Calculated properties

At the r2SCAN level, a neutral In vacancy (4-fold site) in Sr3In7Ga4 (P-1) (28-atom cell, from the pure elements) shows a defect formation energy of 0.6 eV.

At the PET-OMAD-S (machine-learned potential) level, the neutral Mg vacancy (10-fold site) in monoclinic Mg9LaSc2 (C2/m) (36-atom simulation cell, with respect to the elemental phases) shows a defect formation energy of 0.9 eV.

At the r2SCAN level, a neutral Zn antisite on the Ga site in tetragonal Cu9ZnGa2 (P4/mmm) (48-atom simulation cell, with respect to the elemental phases) shows a defect formation energy of 0.1 eV.

According to HSE03, a (110)-oriented surface of tetragonal CoPt2 (I4/mmm) (slab thickness = 5.7 Å) has a density of states N(E) averaged over approximately E_F ± 0.2 eV of 0.506 states/eV per atom, a spin polarisation near the Fermi level of -16.40 % and a highest spin moment of any atom of 2.581 μB.